First-principles data

At the rev-vdW-DF2//r²SCAN+rVV10 level, the reaction MoOCl4 → MoOCl3* + Cl* on amorphous HfO2 with 6.7 OH per nm² (1.19 nm² cell) (remark: r2SCAN+rVV10 missed its lab check on barriers; a lower path may exist; a proton moves first, over the path's highest saddle; includes a rearrangement of the surface; one patch of a glass that a learned potential made; other bonds change too) shows a transition-state energy relative to the adsorbed state of 0.36 eV.

At the transition-state theory on optB88-vdW//r²SCAN+rVV10 level, the reaction MoCl5 → MoCl4* + Cl* at a full inhibitor layer of iodoethane (bound by EtI → C2H5* + I*; 1.7 per nm²), less one molecule per cell, on clean (100) surface of TiN (1.78 nm² cell, gas at 10 Pa) (remark: not checked against measurements; an unconfirmed saddle; its electronic state is in doubt; the inhibitors move aside, over an unknown barrier; with estimated vibrations) shows an Arrhenius parameter Ea for the rate constant from the adsorbed state at 400 °C of 1.02 eV, a log k (base 10, k in s⁻¹) for the surface reaction from the adsorbed state at 400 °C of 5.5, a log10(k_rev/s⁻¹) at 400 °C of 3.8 and a log10 of the forward rate per site in s⁻¹ at 400 °C, ignoring the reverse reaction of 4.1.

According to transition-state theory on r²SCAN+rVV10, the reaction C5H9O2* → C4H9* + CO2 at a full inhibitor layer of pivalic acid (bound by tBuCOOH → C5H9O2* + ½ H2; 3.4 per nm²) on bare Cu(111) slab (1.48 nm² cell) (remark: this method missed its lab check on layers' densities and losses; faster ways of decomposing weren't searched; with estimated vibrations) has a log10(r_net / s⁻¹) per site at 150 °C, competing reactions neglected of -19.1, a log10(r_net / s⁻¹) per site at 250 °C, competing reactions neglected of -12.9, a log10(r_net / s⁻¹) per site at 350 °C, competing reactions neglected of -8.7 and a log10(r_net / s⁻¹) per site at 450 °C, competing reactions neglected of -5.7.

According to optB88-vdW//r²SCAN+rVV10, the reaction C4H7O2* + H2O → nPrCOOH + OH* at a full inhibitor layer of butanoic acid (bound by nPrCOOH → C4H7O2* + ½ H2; 6.3 per nm²) on bare Ru(0001) slab (1.57 nm² cell) (remark: r2SCAN+rVV10 missed its lab check on layers' densities and losses; includes a rearrangement of the surface; the saddle may be that of another motion) has a transition-state energy relative to the adsorbed state of 1.12 eV.